PdGaF6 (palladium gallium fluoride) [P-1, no. 2]
functional: r²SCAN
stiffness coefficient c24: -26.8 GPa
stiffness coefficient c25: 10.9 GPa
stiffness coefficient c26: -5.1 GPa
stiffness coefficient c34: 5.7 GPa
stiffness coefficient c35: -6.0 GPa
stiffness coefficient c36: -6.1 GPa

K2PdP2S6 [Pnma]
functional: r2SCAN+rVV10
stiffness coefficient c44: 10.3 GPa
stiffness coefficient c55: 13.1 GPa
stiffness coefficient c66: 6.5 GPa

C9H16ClCuNO8 [P-1, no. 2]
functional: r2SCAN+rVV10
stiffness coefficient c44: 5.6 GPa
stiffness coefficient c55: 3.5 GPa
stiffness coefficient c66: 8.5 GPa
stiffness coefficient c14: -6.6 GPa
stiffness coefficient c15: -0.1 GPa
stiffness coefficient c16: 3.6 GPa

NO6TeY [Cmce, no. 64]
functional: r2SCAN+rVV10
stiffness coefficient c11: 172 GPa
stiffness coefficient c12: 7.6 GPa
stiffness coefficient c13: 26.0 GPa
stiffness coefficient c22: 48.8 GPa
stiffness coefficient c23: 20.9 GPa
stiffness coefficient c33: 72.7 GPa

Ba2CaP2 (barium calcium phosphide) [P2_1/c, no. 14]
functional: r2SCAN+rVV10
stiffness coefficient c11: 53.3 GPa
stiffness coefficient c12: 29.5 GPa
stiffness coefficient c13: 22.0 GPa
stiffness coefficient c22: 49.0 GPa
stiffness coefficient c23: 27.8 GPa
stiffness coefficient c33: 64.0 GPa

Y6GaTe3S2 [C2/m]
functional: r2SCAN+rVV10
stiffness coefficient c11: 129 GPa
stiffness coefficient c12: 35.9 GPa
stiffness coefficient c13: 52.0 GPa
stiffness coefficient c22: 129 GPa
stiffness coefficient c23: 51.5 GPa
stiffness coefficient c33: 121 GPa

B3O5Rb [P2_12_12_1, no. 19]
functional: r²SCAN
stiffness coefficient c11: 21.9 GPa
stiffness coefficient c12: 11.8 GPa
stiffness coefficient c13: 20.2 GPa
stiffness coefficient c22: 65.3 GPa
stiffness coefficient c23: 21.9 GPa
stiffness coefficient c33: 124 GPa

Mn4S2Se3 [C2/m, no. 12]
functional: r²SCAN
stiffness coefficient c46: 1.5 GPa

Mg6In2N (magnesium indium nitride) [P4/mmm, no. 123]
functional: r²SCAN
stiffness coefficient c11: 93.3 GPa
stiffness coefficient c12: 39.5 GPa
stiffness coefficient c13: 43.9 GPa
stiffness coefficient c33: 79.9 GPa
stiffness coefficient c44: 48.5 GPa
stiffness coefficient c66: 47.2 GPa

FeAu2CrS4 (iron gold chromium sulfide) [P-3m1, no. 164]
functional: r²SCAN
stiffness coefficient c11: 119 GPa
stiffness coefficient c12: 44.0 GPa
stiffness coefficient c13: 69.2 GPa
stiffness coefficient c33: 350 GPa
stiffness coefficient c44: 20.5 GPa
stiffness coefficient c14: 1.0 GPa

BaMoF6 (barium molybdenum fluoride) [R-3, no. 148]
functional: r2SCAN+U
remark: elastically unstable
stiffness coefficient c15: -5.2 GPa

ordered Hg0.75Cd0.25Te [Pmn2_1, no. 31]
functional: r2SCAN+rVV10
stiffness coefficient c44: 10.7 GPa
stiffness coefficient c55: 10.7 GPa
stiffness coefficient c66: 11.3 GPa